First-principles data

| Compound | Symmetry | Case | Theory | Defect formation enthalpy ΔH_f [eV] |
|---|---|---|---|---|
| HgCd5O6 (mercury cadmium oxide) | C2/m, monoclinic | neutral mercury vacancy (V_{Hg}), Hg-rich | DFT (r2SCAN) | 2.3 |